Simulation summary

Ti2FeIr2PdZn2 [P-4m2] / PET-OMat-S (machine-learned potential) / lowest optical phonon at the zone centre (negative if imaginary) 98.13 cm⁻¹
CuCoPtPd [Pmmm] / PBEsol / lowest optical phonon at the zone centre (negative if imaginary) 122.7 cm⁻¹
H2InCl5 [P1] / SevenNet-l3i5+D3(BJ) (machine-learned potential) / lowest optical phonon at the zone centre (negative if imaginary) 46.80 cm⁻¹
Ru4Rh3Co [Pm] / MACE-MPA-0 (machine-learned potential) / lowest optical phonon at the zone centre (negative if imaginary) 114.7 cm⁻¹
In6NP4As [P3m1] / BEEF-vdW / lowest optical phonon at the zone centre (negative if imaginary) 33.42 cm⁻¹
Pb2HgSnS4 [R-3m] / PET-OMAD-S (machine-learned potential) / lowest optical phonon at the zone centre (negative if imaginary) 38.39 cm⁻¹
α-magnesium pyrovanadate, -3% [010] uniaxial strain, lateral dimensions fixed / PET-OMAD-S (machine-learned potential) / lowest optical phonon at the zone centre (negative if imaginary) 107.2 cm⁻¹
Rb2KCu3P2 [R-3m] / PBEsol / lowest optical phonon at the zone centre (negative if imaginary) 58.74 cm⁻¹ / mean electronic relative permittivity 7.035 / onset of strong absorption (10 per μm) 1.770 eV / reflectance at 589 nm 35.17 % / refractive index at 589 nm 3.319 / extinction coefficient at 589 nm 1.351
BaSiOSe2 [P212121] / PBEsol / lowest optical phonon at the zone centre (negative if imaginary) 35.26 cm⁻¹
Ti2Ru7 [Fmmm] / PBEsol / lowest optical phonon at the zone centre (negative if imaginary) -74.99 cm⁻¹
SrAu3 [R-3m] / PBEsol / lowest optical phonon at the zone centre (negative if imaginary) 37.58 cm⁻¹
CdIn2HfO6 [P-6m2] / SevenNet-0 (machine-learned potential) / lowest optical phonon at the zone centre (negative if imaginary) -133.5 cm⁻¹
Co2Pd2Ni [I4mm] / PBEsol / lowest optical phonon at the zone centre (negative if imaginary) 106.9 cm⁻¹
antiperovskite Lu3AlC / PBEsol / lowest optical phonon at the zone centre (negative if imaginary) 79.22 cm⁻¹
MgAl2GeO6 [R3] / SevenNet-l3i5 (machine-learned potential) / lowest optical phonon at the zone centre (negative if imaginary) 230.8 cm⁻¹
K2Sc2Bi2S [I4/mmm] / rVV10 / lowest optical phonon at the zone centre (negative if imaginary) 54.88 cm⁻¹
SrSbO3 [C2/m] / SevenNet-l3i5 (machine-learned potential) / lowest optical phonon at the zone centre (negative if imaginary) 70.59 cm⁻¹
CaGeTe2O8 [R-3m] / MACE-MPA-0 (machine-learned potential) / lowest optical phonon at the zone centre (negative if imaginary) -137.8 cm⁻¹
CoC4N2H4F2 [Cmmm] / rVV10 (remark: not the ground state; doubtful: the run may have ended in a false, metastable or unconverged electronic or spin state) / lowest optical phonon at the zone centre (negative if imaginary) -392.8 cm⁻¹
Sc2BiS [R-3m] / HSE06 / lowest optical phonon at the zone centre (negative if imaginary) 139.5 cm⁻¹
BaAl4 [I4/mmm] / r²SCAN / lowest optical phonon at the zone centre (negative if imaginary) 73.90 cm⁻¹
Cd3Be2STe4 [Cm] / PBEsol / lowest optical phonon at the zone centre (negative if imaginary) 29.38 cm⁻¹
Hf2MoGe2 [P4/mbm] / PBEsol / lowest optical phonon at the zone centre (negative if imaginary) 54.93 cm⁻¹
FeCo9Pd2 [P3m1] / r²SCAN / lowest optical phonon at the zone centre (negative if imaginary) -37.63 cm⁻¹